{"compound": "zinc-blende BN", "system": "phosphorus interstitial migration, q = +1", "method": "r2SCAN", "remark": "At the highest saddle the closed shell isn't the lowest electronic state; this method missed its lab check", "migration barrier (in all three dimensions) [eV]": 4.14}
{"compound": "ZrSi2O6", "space_group": "C2/c", "system": "interstitial Si", "method": "HSE06", "transition level above valence band (0/-1) [eV]": 5.45, "transition level below conduction band (0/-1) [eV]": 1.33, "transition level above valence band (-1/-2) [eV]": 5.75, "transition level below conduction band (-1/-2) [eV]": 1.04}
{"compound": "β-Ga2O3", "space_group": "C2/m, No. 12", "system": "Ca_Ga–In_Ga center", "method": "PBE0", "binding energy (positive if they attract) (Ca_Ga(+1) + In_Ga(0) → Ca_Ga–In_Ga(+1)) [eV]": 0.06, "binding energy (positive if they attract) (Ca_Ga(0) + In_Ga(0) → Ca_Ga–In_Ga(0)) [eV]": 0.03, "binding energy (positive if they attract) (Ca_Ga(-1) + In_Ga(0) → Ca_Ga–In_Ga(-1)) [eV]": 0.02}
{"compound": "orthorhombic In2P4Sr3", "space_group": "Pnnm, No. 58", "system": "(110) face, top layer P, then In, Sr and P", "method": "r2SCAN+rVV10", "filled surface states above valence top [eV]": 0.29, "tensile surface stress averaged over directions [N/m]": 0.1}
{"compound": "trigonal Ca9Ge3N2", "space_group": "P-3m1, No. 164", "system": "(10-10) face, top layer CaGe, then 2 Ca and, on the other side, top layer 2 Ca, then CaGeN, 2 Ca and CaGeN", "method": "r2SCAN", "mean surface energy [J/m²]": 0.78, "mean tensile surface stress averaged over directions [N/m]": -0.1}
{"compound": "BiS2", "space_group": "P21", "system": "(001) surface, ending in Bi over S", "method": "r2SCAN+rVV10", "surface energy [J/m²]": 0.59}
{"compound": "orthorhombic B4MoY", "space_group": "Pbam, No. 55", "system": "Si_B center, Wyckoff site 4h, x = 0.21, y = 0.81, z = 0.5", "method": "HSE06", "transition level above valence band (+1/0) [eV]": 0.53, "transition level below conduction band (+1/0) [eV]": 0.00}
{"compound": "tetragonal BCo2", "space_group": "I4/mcm, No. 140", "method": "r2SCAN", "net magnetic moment [μB per atom]": 0.89, "measured": "saturation moment per atom = 0.507 μB (Al2Cu type, bulk magnetic measurements)"}
{"compound": "3C-CSi", "system": "N_C–O_C center", "method": "r2SCAN", "transition level above valence band (+3/+2) [eV]": 1.06, "transition level above valence band (+2/+1) [eV]": 1.44}
{"compound": "zinc-blende SeZn", "space_group": "F-43m, No. 216", "system": "N_Se–Va_Zn center", "method": "r2SCAN", "remark": "N_Se–v_Zn can rearrange into a lower defect", "lowest energy found relative to the nearest pair (charge -3, 4.7 Å apart) [eV]": -0.85}
{"compound": "ordered zinc-blende Si0.5Ge0.5", "system": "cobalt interstitial migration, q = +1, unpaired electrons: 2", "method": "r2SCAN", "migration barrier (in all three dimensions) [eV]": 0.72}
{"compound": "rhombohedral FOY", "system": "hydrogen interstitial migration, q = +1", "method": "RPA+ on HSE06's orbitals", "remark": "this method missed its lab check", "migration barrier (within the (0 0 1) plane) [eV]": 0.44}
{"compound": "Ca2Ge", "space_group": "Fm-3m", "system": "Li on Ca's site", "method": "r2SCAN with HSE06 band edges", "zero phonon line (electron capture at charge 0) [eV]": 0.67, "relaxation energy (electron capture at charge 0) [eV]": 0.06, "emission peak if radiative (electron capture at charge 0) [eV]": 0.61, "emission width at 300 K (electron capture at charge 0) [eV]": 0.14}
{"compound": "Ba2ZrTiO6", "space_group": "Fm-3m", "system": "Eu on Ba's site", "method": "r2SCAN with HSE06 band edges", "unpaired electrons (charge +1)": 6, "unpaired electrons (charge 0)": 7}
{"compound": "orthorhombic B4IrRu4Y2", "space_group": "Fmmm, No. 69", "system": "(010) face, top layer half a plane of Y2Ir, then 2 B", "method": "r2SCAN", "outer atoms move out from slab middle (Y) [Å]": -0.30, "outer atoms move out from slab middle (Ir) [Å]": 0.01}
{"compound": "orthorhombic F4MgSr", "space_group": "Cmcm, No. 63", "system": "(001) face, top layer half a plane of F, then SrMgF, from the bulk band edges", "method": "HSE06", "electron affinity [eV]": 0.88}